Computed values

With r2SCAN+rVV10, we obtain for vacancy-ordered double perovskite Rb2PdCl6 an elastic constant (C11) of 30.3 GPa, an elastic constant (C12) of 14.6 GPa and an elastic constant (C44) of 13.9 GPa.

Calculations on HoMoO4Cl in C2/m with r2SCAN yield an elastic constant (C44) of 16.4 GPa, an elastic constant (C55) of 38.0 GPa, an elastic constant (C66) of 5.5 GPa, an elastic constant (C15) of 9.5 GPa, an elastic constant (C25) of -3.4 GPa and an elastic constant (C35) of -4.7 GPa.

With r2SCAN, we obtain for Ag2Al5 in C2/m an elastic constant (C11) of 147 GPa, an elastic constant (C12) of 66.9 GPa, an elastic constant (C13) of 70.8 GPa, an elastic constant (C22) of 166 GPa, an elastic constant (C23) of 72.2 GPa and an elastic constant (C33) of 154 GPa.

Calculations on Ba2MgIn in Cmcm with r2SCAN yield an elastic constant (C11) of 48.9 GPa, an elastic constant (C12) of 10.7 GPa, an elastic constant (C13) of 8.4 GPa, an elastic constant (C22) of 45.5 GPa, an elastic constant (C23) of 14.5 GPa and an elastic constant (C33) of 40.4 GPa.

Calculations on Mn2P2O7 in P2_1/c with r2SCAN+U yield an elastic constant (C11) of 165 GPa, an elastic constant (C12) of 92.3 GPa, an elastic constant (C13) of 88.5 GPa, an elastic constant (C22) of 185 GPa, an elastic constant (C23) of 91.1 GPa and an elastic constant (C33) of 162 GPa.

Calculations on (H3O)Cl·H2O in P21/c with r2SCAN+rVV10 yield an elastic constant (C11) of 22.4 GPa, an elastic constant (C12) of 12.9 GPa, an elastic constant (C13) of 18.3 GPa, an elastic constant (C22) of 33.3 GPa, an elastic constant (C23) of 18.1 GPa and an elastic constant (C33) of 40.4 GPa.

With r2SCAN+rVV10, we obtain for In2TeSe2 in C2/m an elastic constant (C46) of 0.1 GPa.

Calculations on Ta2O3(TeO3)2 in P2_1/c with r2SCAN yield an elastic constant (C11) of 97.4 GPa, an elastic constant (C12) of 28.7 GPa, an elastic constant (C13) of 27.9 GPa, an elastic constant (C22) of 86.1 GPa, an elastic constant (C23) of 41.0 GPa and an elastic constant (C33) of 110 GPa.

Calculations on Ti3AlN in Cmcm with r2SCAN yield an elastic constant (C11) of 323 GPa, an elastic constant (C12) of 88.5 GPa, an elastic constant (C13) of 102 GPa, an elastic constant (C22) of 237 GPa, an elastic constant (C23) of 91.3 GPa and an elastic constant (C33) of 298 GPa.

With r2SCAN, we obtain for Hf2Co2Ir2InGa in P-4m2 an elastic constant (C11) of 312 GPa, an elastic constant (C12) of 100 GPa, an elastic constant (C13) of 157 GPa, an elastic constant (C33) of 257 GPa, an elastic constant (C44) of 104 GPa and an elastic constant (C66) of 53.7 GPa.

With r2SCAN+U, we obtain for NaMnZr2F11 in C2/m an elastic constant (C46) of -5.5 GPa.

With r2SCAN, we obtain for NbV2Sb in Ama2 an elastic constant (C11) of 353 GPa, an elastic constant (C12) of 89.5 GPa, an elastic constant (C13) of 89.6 GPa, an elastic constant (C22) of 257 GPa, an elastic constant (C23) of 137 GPa and an elastic constant (C33) of 258 GPa.

Calculations on Ba2Pd2Sn in C2/c with r2SCAN yield an elastic constant (C44) of 16.3 GPa, an elastic constant (C55) of 22.2 GPa, an elastic constant (C66) of 18.9 GPa, an elastic constant (C15) of -3.6 GPa, an elastic constant (C25) of 2.5 GPa and an elastic constant (C35) of -2.5 GPa.

With r2SCAN, we obtain for CaY3Se4 in I4/mmm an elastic constant (C11) of 184 GPa, an elastic constant (C12) of 25.0 GPa, an elastic constant (C13) of 19.9 GPa, an elastic constant (C33) of 187 GPa, an elastic constant (C44) of 25.4 GPa and an elastic constant (C66) of 24.5 GPa.

Calculations on CuScAs2O7 in C2 with r2SCAN yield an elastic constant (C11) of 162 GPa, an elastic constant (C12) of 70.0 GPa, an elastic constant (C13) of 87.1 GPa, an elastic constant (C22) of 160 GPa, an elastic constant (C23) of 110 GPa and an elastic constant (C33) of 194 GPa.

Calculations on Ag2Au8Ge in P4/mmm with r2SCAN yield an elastic constant (C11) of 147 GPa, an elastic constant (C12) of 116 GPa, an elastic constant (C13) of 117 GPa, an elastic constant (C33) of 139 GPa, an elastic constant (C44) of 34.1 GPa and an elastic constant (C66) of 22.0 GPa.